{"formula": "NH/Ru(10-11)", "case": "0.93 nm² cell", "xc": "rev-vdW-DF2", "mean formation energy per adsorbate (13.0 per nm², against NH3(g) and H2(g)) [eV]": -0.17, "mean formation energy per adsorbate (15.1 per nm², against NH3(g) and H2(g)) [eV]": 0.13}
{"formula": "single Hf adatom on suspended graphene containing a triple vacancy", "case": "where it lands", "xc": "r2SCAN+rVV10", "remark": "this method missed its lab check", "distance from the sheet's mid-plane [Å]": 0.31}